Crystal; Space group; Case; Theory; Remark; Result
WMoO6; P21; -2.25% uniaxial strain along [010], other dimensions held; PBEsol; doubtful; hole eff. mass (directional harmonic avg.) 1.648 m0
Al3AsP2; P3m1; +3.38% shear deformation between [11-20] and [1-100]; PBEsol; -; theoretical VBM–CBM gap 1.00 eV
In; I4/mmm; +3% isotropic strain within the (001) plane; r2SCAN; -; "average DOS within approximately ±0.2 eV of the Fermi level 0.460 states/eV per atom; average Fermi velocity 14.76 10⁵ m/s"
ordered SbP0.5As1.5Ga; Pm; -; PBEsol; -; lowest Γ-point phonon frequency excluding acoustic modes (imaginary reported as negative) 44.03 1/cm
2H-S2W; -; +3% isotropic strain within the (0001) plane; r2SCAN+rVV10; -; electron band mass 0.40 m0
Ge2As2Te5; P-3m1; +1.6% biaxial strain in the (0001) plane; rev-vdW-DF2; doubtful: the k-points may have missed a band edge, or a crossing of bands; theoretical VBM–CBM gap 0.22 eV
In5Ni6Pd; Imm2; +1% isotropic strain within the (001) plane; PW91; -; average DOS within approximately ±0.4 eV of the Fermi level 0.609 states/eV per atom
BiO4V; Cmmm; -; MACE-MPA-0 (machine-learned potential); doubtful: it relaxed to a cell whose proportions differ from the given one's by over 8%; lowest Γ-point phonon frequency excluding acoustic modes (imaginary reported as negative) -54.90 1/cm